Computed values

| Formula | Symmetry | Case | Functional | Remark | Result |
|---|---|---|---|---|---|
| Ag | Fm-3m | jump of one solute Cr atom into a neighboring Ag vacancy, 2.9 Å jump with fractional vector 0, 0.5, 0.5 | PBEsol + a wind-force scattering model | the same calculation in r2SCAN missed its lab check | electron-wind coefficient K, the wind's effective charge times the resistivity (negative if pushed along the electron flow) (current along the jump) -119 μΩ cm |
| Si3Ge (P-4m2) with P on 2.08% of the Ge sites (2.5×10²⁰ cm⁻³) | - | ordered alloy, periodic array of neutral dopants, at the undoped r2SCAN lattice, no spin-orbit coupling | r2SCAN | not checked against measurements | energy of the conduction valley at 0.33 of the way from Γ to Z relative to the band edge (undoped host) 0.189 eV; change on doping in the energy of the conduction valley at 0.33 of the way from Γ to Z relative to the band edge 0.000 eV |
| bare a-InGaZnO$_4$ | - | N atom (bonded to 2 C and In, and to In of the surface) of intact adsorbed In(NMe2)3, adsorbed at a surface density of 0.86 × 10¹⁴ per cm² | r²SCAN+rVV10 | one small patch, and a learned potential made the glass | shortest bond length N-C 1.46 Å; longest bond length N-C 1.47 Å; bond length N-In 2.31 Å; bond length N-In (to the surface) 2.26 Å; height above the adsorbate-free surface's top heavy atom 0.9 Å |
| clean (110) surface of tungsten | - | (cyclopentadienyl)tris(dimethylamido)hafnium adsorbed on a full inhibitor layer of trimethoxy(phenyl)silane (bound by SiPh(OMe)3 → SiC9H13O3* + ½ H2; 1.3 per nm²), less one molecule per cell,, lateral cell area: 1.48 nm² | transition-state theory on optB88-vdW//r²SCAN+rVV10 | not checked against measurements; with estimated vibrations | Arrhenius activation energy of molecular desorption (250 °C) 1.66 eV; log10 of the rate constant of molecular desorption in s⁻¹ (150 °C) 4.2; log10 of the rate constant of molecular desorption in s⁻¹ (250 °C) 8.0; log10 of the rate constant of molecular desorption in s⁻¹ (350 °C) 10.6 |
| bare Mo(110) | - | surface Mo atom (bonded to 10 Mo, and to 2 C of the adsorbate; 0.1 Å above the adsorbate-free surface's top heavy atom; one of 3 alike) beside the adsorbed product of the step RuCp2 → Ru(C5H5)* + C5H5*, coverage 0.89 per nm² | RPBE ΔSCF on r²SCAN+rVV10 geometries | its lab check passed, but had no case like this; the product may have lower forms | core-level Mo 3d5/2 binding energy (from the Fermi level, calibrated to one measured line) 227.80 eV; core-level Mo 3d5/2 binding-energy shift (relative to the substrate's own line) -0.09 eV |
| gas-phase reaction Cu(MeCp) → Cu + MeCp | - | - | r²SCAN-D4//PBE0-D3(BJ) | not checked against measurements | bond dissociation enthalpy at 298 K 203.0 kJ/mol |
| the gas-phase dissociative ionization e⁻ + SiH(OMe)2 → Si(OMe)2 + H⁺ + 2 e⁻ | - | - | r²SCAN-D4//ωB97X-D3(BJ) | not checked against measurements | thermochemical threshold energy at 0 K 15.53 eV |
| reaction Rh(acac)(CO)2* + O* → Rh(CO)2* + CH3C(O)2CHC(CH3)O* on Rh(111) | - | acac: acetylacetonate | RPBE//rev-vdW-DF2 | this method puts whole depositions too far uphill | reaction energy (each species adsorbed separately) 1.11 eV |